YSmO2Br2 (Imma), (001)-plane biaxial strain: +1% by rVV10 -> first-shell Sm bond distance (max.) 2.331 Å